Calculated properties

compound & symmetry & system & theory & theoretical minimum direct energy gap [eV] \\
\hline
TlCr5Se8 & C2/m & - & HSEsol & 1.02 \\
monoclinic CeWO4Cl & Pc, #7 & - & PBE0 & 3.87 \\
monoclinic LiSrBO3 & P21/c, #14 & - & optB86b-vdW & 4.82 \\
monoclinic Zn2MoO4(SeO3) & P21, #4 & on the r2SCAN structure & G₀W₀@HSE06 & 6.62 \\